First-principles data

Crystal & Space group & Case & Functional & Calculated bandgap energy [eV] \\
\hline
Al3P2Sb & I-4m2 & +2% uniaxial strain along [001] & HSE06 hybrid DFT & 1.5 \\
Cr4SeS7 & Cm & - & rVV10 & 0.3 \\
AlHg3La & I4mm & +0.5% biaxial strain in the (001) plane & HSE06 hybrid DFT & 0.0 \\
Sr2AlNbO6 (strontium aluminum niobate) & I4/m & +1.2% uniaxial strain along [110] & HSE06 hybrid DFT & 4.5 \\